In2GaAlN4 in I-4, #82, ε_biax = -1.5% in the (001) plane by PBE0@PBE → calculated bandgap energy 2.73 eV
NbCo2 in Fd-3m, #227 by r2SCAN → density of states within about 0.2 eV of the Fermi energy 1.442 states/eV per atom
delafossite CuAlO2 in R-3m by PBE → G_Hill 80.71 GPa, aggregate Young's modulus Y (VRH) 207.9 GPa, C11 278.0 GPa, C12 69.58 GPa, C13 78.85 GPa
ScHf2TaO8 in I-4, #82, ε_biax = +2% in the (001) plane by PBE (remark: doubtful) → orientationally averaged effective hole mass (harmonic average) 1.660 m0
GaBO2Te in Cc, #9 by PBEsol → CBM effective mass 0.23 m0
Ga3Al3PAs5 in P3m1, #156 by PET-OMat-S+D3(BJ) (machine-learned potential) → lowest zone-center optical phonon frequency (negative if imaginary) 38.83 cm-1
TiSiC2 in P3m1, #156 by LDA → orientationally averaged effective hole mass (harmonic average) 1.409 m0
Ga3Al2BN6 in P3m1, #156 by PBE → CBM effective mass 0.26 m0
PtCoNi2Si4 in Pm by r2SCAN (remark: doubtful: it includes the strain energy of another functional's geometry) → formation energy -0.52 eV/atom
Li2TaNbO6 in P4/m, #83 by SevenNet-l3i5 (machine-learned potential) → C44 60.59 GPa
half-Heusler HfPtGe in F-43m, #216 by B3LYP → calculated Eg^dir 2.076 eV
W2V2SeTe7 in Pm, #6 by LDA (remark: doubtful: it includes the strain energy of another functional's geometry) → formation energy -0.27 eV/atom
SiGeO4 in P2_1/c, #14, (001) in-plane biaxial strain of +2.25%, no out-of-plane cell relaxation by PBE → calculated bandgap energy 2.16 eV
NbRhCoAg in Pmmm, +2% biaxial strain in the (001) plane by PBEsol → average volume per atom 14.4 Å3/atom
ZrWMo2N4 in P2/m, +3% uniaxial strain along [010], other dimensions held by r2SCAN → density of states within about 0.2 eV of the Fermi energy 0.459 states/eV per atom, energy relative to the unstrained structure 14.18 meV/atom, uniaxial stress (tension positive) 14.11 GPa
SnO2 (stannic oxide) in C2/c, #15 by PBE → CBM effective mass 0.28 m0; vs experiment: SnO2 (P42/mnm): electron mass 0.3 m_e (density-of-states)